First-principles data

We ran hybrid DFT (HSE06) on a complex of Y at the La position and a vacancy on the O sublattice (YLa–VO) in A-La2O3 (charge +1, spin 1/2, on the O site with 6 La at a mean 2.73 Å, about Cs symmetry, nucleus: La with 6 O at 2.31 to 2.76 Å, 3.89 Å from the atom with the most spin, mean of 2 alike) (remark: the isotropic part lacks core polarization) and found that its A_iso(¹³⁹La) is 121 MHz and its lanthanum-139 axial hyperfine parameter b (with A∥ = a + 2b) is 19.7 MHz.